hybrid DFT (HSE06) run on an O vacancy with added 2 F near the interface of amorphous HfO2 on amorphous InGa3Zn2O8, 0.7 Å into the amorphous InGa3Zn2O8 from interface 1 (remark: one site in one model; a nearby site is lower; a lower state of another sort isn't counted; a lower structure may be missing; not checked against measurements) finished: EB (bound if positive) relative to 2 separate interstitial F atoms at 5.4 Å in a-InGa3Zn2O8, for EF = E_VBM(a-InGa3Zn2O8) = 1.96 eV, BE (positive if bound) vs. 2 separate interstitial F 5.4 Å into a-InGa3Zn2O8, EF at the a-InGa3Zn2O8 gap centre = 1.96 eV